With GGA-PBEsol, we obtain for the (001) surface of LiAg2 in P2/m (13.8 Å film) a mean distance to the nearest neighbour of 2.761 Å, a distance between the film's outermost nuclei of 11.72 Å and a shortest distance between two atoms of 2.721 Å. Calculations on BiBaO₂Br (100) in I4mm (4.1 Å film) with GGA-PBEsol yield a mean distance to the nearest neighbour of 2.424 Å, a distance between the film's outermost nuclei of 4.040 Å and a shortest distance between two atoms of 2.053 Å. Calculations on the (10-11) surface of Li2ZrN2 in P-3m1 (7.5 Å film) with GGA-PBEsol yield a mean distance to the nearest neighbour of 1.940 Å, a distance between the film's outermost nuclei of 8.858 Å and a shortest distance between two atoms of 1.837 Å. Calculations on a two-dimensional crystal of 2H-WSSe (2 layers) with r²SCAN+D3(BJ) yield a mean distance to the nearest neighbour of 2.451 Å, a height between the outermost atoms of 9.620 Å and a mean spacing of the layers of 6.392 Å. With GGA-PBE, we obtain for strontium digermanide (112̄0) in P3̄m1 (8.4 Å film) a mean distance to the nearest neighbour of 2.801 Å, a distance between the film's outermost nuclei of 6.699 Å and a shortest distance between two atoms of 2.533 Å. Calculations on ordered Sc₀.₅Al₀.₅N (112̄0) in R3̄m (4.6 Å film) with GGA-PBE yield a mean distance to the nearest neighbour of 2.025 Å, a distance between the film's outermost nuclei of 3.136 Å and a shortest distance between two atoms of 1.938 Å. Calculations on the (11-20) surface of Cd2HgSeTe2 in P3m1 (4.5 Å film) with GGA-PBEsol yield a mean distance to the nearest neighbour of 2.664 Å, a distance between the film's outermost nuclei of 2.971 Å and a shortest distance between two atoms of 2.571 Å. With GGA-PBEsol, we obtain for SnHgPt (110) in F4̄3m (6.8 Å film) a mean distance to the nearest neighbour of 2.741 Å, a distance between the film's outermost nuclei of 4.835 Å and a shortest distance between two atoms of 2.684 Å. With PBE+D3(BJ), we obtain for a two-dimensional crystal of Bi2Te3-type indium sesquitelluride (2 layers) a mean distance to the nearest neighbour of 2.935 Å, a height between the outermost atoms of 16.31 Å and a mean spacing of the layers of 9.399 Å. Calculations on a thin (001)-oriented layer of nickel monogermanide (about 9 Å thick, with Si for the outermost Ge) with GGA-PBEsol yield a mean distance to the nearest neighbour of 2.291 Å, a height between the outermost atoms of 6.742 Å and a distance from a replaced site to the nearest atom of the rest of the film of 2.217 Å. With GGA-PBEsol, we obtain for the (11-20) surface of Zn4S3Te in P3m1 (9.8 Å film) a mean distance to the nearest neighbour of 2.320 Å, a distance between the film's outermost nuclei of 9.008 Å and a shortest distance between two atoms of 2.236 Å. Calculations on NbTi₂Zr₂N₅ (100) in C2/m (18.2 Å film) with GGA-PBE yield a mean distance to the nearest neighbour of 2.114 Å, a distance between the film's outermost nuclei of 16.84 Å and a shortest distance between two atoms of 1.994 Å. With GGA-PBE, we obtain for hexagonal iron monotelluride (101̄0) in P6₃/mmc (7.1 Å film) a mean distance to the nearest neighbour of 2.543 Å, a distance between the film's outermost nuclei of 6.011 Å and a shortest distance between two atoms of 2.402 Å. With GGA-PBE, we obtain for Ga₂InP₂As (100) in Imm2 (8.1 Å film) a mean distance to the nearest neighbour of 2.415 Å, a distance between the film's outermost nuclei of 6.811 Å and a shortest distance between two atoms of 2.347 Å. Calculations on Ti₄CN (100) in I4̄m2 (4.2 Å film) with GGA-PBEsol yield a mean distance to the nearest neighbour of 2.058 Å, a distance between the film's outermost nuclei of 2.398 Å and a shortest distance between two atoms of 2.032 Å. With GGA-PBEsol, we obtain for ordered KCl₀.₅Br₀.₅ (112̄0) in R3̄m (4.5 Å film) a mean distance to the nearest neighbour of 2.997 Å, a distance between the film's outermost nuclei of 2.460 Å and a shortest distance between two atoms of 2.954 Å. With GGA-PBE, we obtain for strontium dibromide (100) in Pnma (17.3 Å film) a mean distance to the nearest neighbour of 3.107 Å, a distance between the film's outermost nuclei of 14.63 Å and a shortest distance between two atoms of 3.042 Å. With rev-vdW-DF2, we obtain for a two-dimensional crystal of WSeTe in Pnnm (2 layers) a mean distance to the nearest neighbour of 2.607 Å, a height between the outermost atoms of 10.69 Å and a mean spacing of the layers of 6.898 Å. With GGA-PBE, we obtain for the (010) surface of SiO2 in Cc (4.4 Å film) a mean distance to the nearest neighbour of 1.641 Å, a distance between the film's outermost nuclei of 2.287 Å and a shortest distance between two atoms of 1.620 Å. Calculations on the (100) surface of Sc3AlIn2N6 in C2/m (4.7 Å film) with DFT-LDA yield a mean distance to the nearest neighbour of 2.069 Å, a distance between the film's outermost nuclei of 3.381 Å and a shortest distance between two atoms of 1.981 Å. Calculations on a (0001) film of GeO2 (about 10 Å thick, with Se for the outermost O) with GGA-PBE yield a mean distance to the nearest neighbour of 1.943 Å, a height between the outermost atoms of 10.21 Å and a distance from a replaced site to the nearest atom of the rest of the film of 2.461 Å. Calculations on the (112̄0) surface of silver subfluoride (Ag₂F) in P3̄m1 (4.4 Å film) with r2SCAN meta-GGA yield a mean distance to the nearest neighbour of 2.410 Å, a distance between the film's outermost nuclei of 3.118 Å and a shortest distance between two atoms of 2.363 Å. Calculations on Ni₂CoSi₆ (100) in I4/mmm (5.7 Å film) with GGA-PBEsol yield a mean distance to the nearest neighbour of 2.299 Å, a distance between the film's outermost nuclei of 3.908 Å and a shortest distance between two atoms of 2.265 Å. With GGA-PBE, we obtain for Na₃ClI₂ (112̄0) in P3̄m1 (6.6 Å film) a mean distance to the nearest neighbour of 2.985 Å, a distance between the film's outermost nuclei of 4.754 Å and a shortest distance between two atoms of 2.783 Å.